Computed values

1. cubic strontium titanate in Pm-3m, #221, Bi<sub>Sr</sub> center: DD-RSH-CAM shortest Bi–O bond length, q = +1 2.18 Å, Δr(Bi) from the lattice site, q = +1 0.50 Å